At the HISS level, Sb on Si's site with added H near the interface of nitrided SiO2 on the polar faces of 4H-SiC (3.1 Å deep on the 4H-SiC side of interface 1, nitrided SiO2/Si-face 4H-SiC(0001)) (remark: one site in one model; shallow levels aren't counted; its depth differs with its charge) shows a stable charge state at the VBM of 4H-SiC of 2 e and a stable charge state at the CBM of 4H-SiC of 0.00 e. At the r²SCAN+rVV10 level, single Si atom on free-standing 1L h-BN with a 21.8° 5–7 tilt grain boundary and B–B bonds (relaxed defect asymmetric between its two sides, one designated the upper) (remark: r2SCAN+rVV10 missed the one such barrier measured; bonds of the sheet break open) shows a transition-state energy for permeation relative to the free atom of 0.70 eV and a penetration TS energy referenced to an adatom on the defect-free sheet of 1.45 eV. According to rev-vdW-DF2, the surface reaction HCOO_ads → CO2_ads + H_ads on single-crystal Pt(111) (remark: not checked against measurements) has a surface reaction energy ΔE, each adsorbate in its own cell of -0.35 eV. At the harmonic transition-state theory on optB88-vdW//rev-vdW-DF2 level, the reaction Ti(N(CH3)2)2(NH2)Cl* + H* → Ti(N(CH3)2)2(NH2)* + HCl* on N/Ti-terminated TiN(100) (remark: the same calculation in rev-vdW-DF2 missed its lab check on barriers; the saddle is only one stage's, and another may be higher; freeing the products takes more than this barrier; DFT didn't follow the whole path; a reactant or product has no intact minimum) shows a log10 of the site-normalized forward rate constant in s⁻¹ at unit coverages, 200 °C of -11.4, a log10 of the site-normalized forward rate constant in s⁻¹ at unit coverages, 300 °C of -6.9 and a log10 of the site-normalized forward rate constant in s⁻¹ at unit coverages, 400 °C of -3.7. According to HSE06 ΔSCF on r²SCAN geometries, the nearest metal to an H on metal at an O vacancy holding one H (charge +1) in glassy In2O3 (remark: not checked against measurements; a learned potential made the glass; without the cell's charged background, about 0.2 eV higher per unit of positive charge; some sites include a lasting rearrangement of the glass) has an In 3d BE shift vs. the defect-free film's In mean (average of 21 In sites) of 0.21 eV, a lowest In 3d binding energy shift among 21 In sites with respect to the In average in the defect-free film of -0.18 eV, a maximum ΔEB(In 3d) over 21 In-occupied sites, referenced to the mean for In in the defect-free film of 0.69 eV, a mean In 3d binding-energy shift of the 8 sites coordinated by 4 O and 1 H, referenced to the mean for In in the defect-free film of 0.33 eV and a mean In 3d binding-energy shift of the 13 sites coordinated by 5 O and 1 H, referenced to the mean for In in the defect-free film of 0.14 eV. According to DD-PBE0 on HSE06 geometries, N_i-Ta_Hf in m-HfO2 (charge +1, spin 1/2, about C1 symmetry, nucleus: O with 2 Hf at 2.07 Å and 1 Ta at 2.09 Å, 2.61 Å from the atom with the most spin) (remark: this charge is never the stable one) has a Fermi contact hyperfine coupling a_iso of ¹⁷O of -7.67 MHz, an anisotropic part b of the ¹⁷O hyperfine interaction (A∥ = a_iso + 2b) of -4.58 MHz and a local spin population from Voronoi analysis of 0.025 electrons. According to transition-state theory on PBEsol with r²SCAN+rVV10's prefactor, a single Sb adatom at a close-packed step of Ag(100) (remark: the same calculation in r2SCAN+rVV10 missed its lab check on barriers; the prefactor is assumed, and may be tenfold off) has an exchange rate per path for step descent at 25 °C of 510 s⁻¹, an exchange rate per path for step descent at 100 °C of 44000 s⁻¹, an exchange rate per path for step descent at 250 °C of 7.2e+06 s⁻¹ and an exchange rate per path for step descent at 400 °C of 1.2e+08 s⁻¹. At the DD-PBE0 on HSE06 geometries level, the Mn_Si defect in zincblende Si0.5Ge0.5 (an ordered alloy, charge 0, spin 3/2, about C3v symmetry, nucleus: Mn with 4 Ge at 2.45 to 2.51 Å, part of the defect and with the most spin) (remark: transition-metal guests' couplings missed their lab check; may be spin-contaminated; sensitive to the k-mesh; the orbital term is left out, and may be large) shows an A_iso(⁵⁵Mn) of -42.1 MHz and an axial hyperfine constant b(⁵⁵Mn) (A∥ = A_iso + 2b) of 12.8 MHz. According to r²SCAN, He trapped at a vacancy of Nb in NbAl3 in I4/mmm (He next to 12 Al) has a net Bader charge of helium of -0.11 e and a helium atomic volume V from Bader partitioning of 6.2 Å³. At the HISS level, the Zn_Ti defect in rutile TiO2 (total magnetic moment 0 μB for q = 0 and 1 μB for q = -1, metastable configuration at q = -1) (remark: one charge is never the lowest (negative U); depends on the cell's size; such values missed their lab check) shows a Franck–Condon relaxation energy in charge state 0 after a vertical transition from charge state -1 of 1.10 eV, a mean number of phonons emitted (Huang–Rhys factor) on relaxing in charge state 0 from the charge -1 geometry of 15, an effective phonon energy ħΩ in charge state 0, along the 0/-1 configuration coordinate of 69 meV, a Franck–Condon relaxation energy in charge state -1 after a vertical transition from charge state 0 of 0.98 eV, a mean number of phonons emitted (Huang–Rhys factor) on relaxing in charge state -1 from the charge 0 geometry of 14 and an effective phonon energy ħΩ in charge state -1, along the 0/-1 configuration coordinate of 64 meV. At the HSE level, the Au_Zr defect in m-ZrO2 (spin magnetic moments of 0 and 1 μB in charge states -1 and -2, respectively) (remark: such values missed their lab check) shows a Franck–Condon relaxation energy in charge state -1 after a vertical transition from charge state -2 of 1.32 eV, a mean number of phonons emitted (Huang–Rhys factor) on relaxing in charge state -1 from the charge -2 geometry of 26, an effective phonon energy ħΩ in charge state -1, along the -1/-2 configuration coordinate of 45 meV, a Franck–Condon relaxation energy in charge state -2 after a vertical transition from charge state -1 of 1.34 eV, a mean number of phonons emitted (Huang–Rhys factor) on relaxing in charge state -2 from the charge -1 geometry of 30 and an effective phonon energy ħΩ in charge state -2, along the -1/-2 configuration coordinate of 40 meV. According to r²SCAN with semicore states, the 18 Ga atoms in amorphous In-Ga oxide (In:Ga = 3:1) (defect-free, quenched sample 5) (remark: such values missed their lab check; a learned potential made the glass) has a site-averaged absolute value of C_Q for ⁷¹Ga (all Ga sites) of 15.7 MHz, a site-averaged magnitude of the ⁷¹Ga NMR quadrupolar coupling C_Q (9 sites with 4 O in the first coordination shell) of 17.9 MHz and a site-averaged magnitude of the ⁷¹Ga NMR quadrupolar coupling C_Q (7 sites with 5 O in the first coordination shell) of 13.9 MHz. At the LAK on r²SCAN geometries level, heavily sulfur-doped BP (F-43m, 2.7×10²¹ dopant atoms/cm³ on 6.25% of the phosphorus sites) (neutral dopants in a periodic supercell, undoped r2SCAN lattice parameters, without SOC) (remark: the same calculation in HSE06 missed its lab check) shows a theoretical energy gap change due to doping, between the band edges of host character of 0.005 eV. At the r²SCAN level, N at the Rh(111)/TiN(001) coincidence interface (1 solute per 1.00 nm², 16:11 surface unit cell match, twist angle 4.3°, TiN strain 2.4% and -0.8%) (remark: this method missed its lab check; an idealized interface, with no sites tried inside the TiN; the host has moments that may be an artifact) shows a ΔW_sep per solute atom (Rice-Wang), solute on the Rh fracture surface, negative for embrittlement of -1.06 eV and a ΔW_sep per unit area, solute staying with the Rh slab on separation of -0.17 J m⁻². According to HSE06 ΔSCF on r²SCAN+rVV10 geometries, an O atom (in C11H20O2; bonded to H and C; donating an H bond to O) of reacted 2,2,6,6-tetramethyl-3,5-heptanedione (enol) (inserted into a surface Si-N bond) on a-Si3N4 with 4.3 NH2/nm² and 4.3 NH/nm² (adsorbed at a surface density of 0.43 × 10¹⁴ per cm²) (remark: its lab check passed, but had no case like this; one small patch, and a learned potential made the glass; the surface is metastable, as it has a lower form; other products may be lower) has an O 1s core-level binding energy (CLBE, from the surface's pre-adsorption vacuum level, aligned to one measured peak) of 536.76 eV. According to PBEsol on rescaled r²SCAN geometries, an excess chlorine atom in a-Ta75Si25 (averaged over supercells, no ZPE correction) (remark: not checked against measurements; a most stable site has a host atom moved to another place, and a lower one may have been missed; the glass itself settled at a site, which makes this unsure; a learned potential made the glass) has an E_sol (most stable site, per atom, vs. Cl2 gas) of 0.46 eV. According to RPBE//rev-vdW-DF2, SiH4* dissociating to SiH3* + H* on Co/Si-terminated CoSi(100) at 3.2 Me-amd/nm² (1.56 nm² cell, Me-amd: N,N'-dimethylacetamidinate) (remark: not checked against measurements; it may split as it lands; the layer rearranges into a lower form than its reference; the layer has a lower arrangement that the search missed) has a surface reaction energy ΔE, each adsorbate in its own cell of -0.23 eV. At the GGA-PBEsol level, the band of the rock of GeH3 bonded to Si (mixed with the motion of the slab's own bonds; 4 modes per cell) at the reacting site after the step Ge2H6(g) → GeH3* + GeH3* (at an adatom and the nearest rest atom (bare Si and bare Si)) on bare Si(111)-2×2 with adatoms (slab model with a cell area of 1.5 nm²) (remark: not checked against measurements; the product may have lower forms; rough, from few k-points) shows a per-cell infrared absorption intensity summed over x and y in the surface plane of 14 km/mol. At the harmonic transition-state theory on optB88-vdW//rev-vdW-DF2 level, MoI4* → MoI3* + I* over Si-terminated tetragonal MoSi2(112) in the presence of 6.5 CH3 per nm² (periodic surface cell of 1.24 square nanometres) (remark: the same calculation in rev-vdW-DF2 missed its lab check on clean surfaces' barriers; the surface itself rearranges; the layer has a lower arrangement that the search missed; the barrier may be far too high, as the path may not begin at the reactant's lowest pose; the layer rearranges into a higher form than its reference, and a lower one may exist; close to its periodic image, so may depend on the cell's size; may include a further rebuilding of the surface; getting through the layer probably has a higher barrier; may be too fast, as any rise to the separated fragments isn't counted) shows a decadic logarithm of the forward rate coefficient in s⁻¹ at 200 °C of -0.4, a decadic logarithm of the forward rate coefficient in s⁻¹ at 300 °C of 1.5 and a decadic logarithm of the forward rate coefficient in s⁻¹ at 400 °C of 2.9. At the rev-vdW-DF2 level, MoBr4 on Mo(110) with 10.7 preadsorbed NH per nm² (periodic surface cell of 1.12 square nanometres) (remark: an adsorbed state may be short-lived) shows a net Bader charge of the adsorbate of -0.93 e, an adsorption-induced work function change of 2.09 eV and a highest-frequency harmonic mode of the adsorbate of 211 cm-1. At the PW6B95-D3(BJ)//ωB97X-D3(BJ) level, the gas-phase insertion reaction of SiCl2 with SiH(CH3)3 giving CH3Si(CH3)2SiHCl2 shows a molar reaction enthalpy ΔrH at T = 298 K of -141.6 kJ/mol. According to PBEsol (partly with r²SCAN force constants) + T-matrix and Boltzmann transport, the S_O defect in alpha-Al2O3 in R-3c, no. 167 (charge state +4, off-site S (interstitial–vacancy-like), free-carrier scattering neglected, defect concentration 1×10²⁰ cm⁻³, directionally averaged) (remark: the same calculation in r2SCAN missed its lab check on dopants that give free carriers; the defect's scattering is probably a little low) has a lattice thermal conductivity κL at 300 K including only the force-constant perturbation of the defect of 23.1 W/(m·K). According to rev-vdW-DF2, AlI3 adsorbed on Al-terminated γ-TiAl(110) precovered with 4.4 N(CH3)2 per nm² (1.37 nm² cell) (remark: the surface itself rearranges; the layer rearranges into a higher form than its reference, and a lower one may exist) has a net Bader charge of the adsorbate of 0.05 e, an adsorption-induced work function change of 1.02 eV and a highest-frequency harmonic mode of the adsorbate of 362 cm-1. According to rev-vdW-DF2, the reaction IrCp(CO)2* → Ir(cyclo[CCHCHCHCH])(CO)2* + H* on Ir(111) precovered with 5.0 O per nm² (periodic surface cell of 1.61 square nanometres) has a d(C–H) at the transition state for the bond being cleaved of 1.47 Å, a TS imaginary mode frequency with a frozen slab (absolute value) of 683 cm-1, a Q_ads^TS (Bader, net) of 0.00 e and a ΔZPE‡ (forward) of -0.13 eV.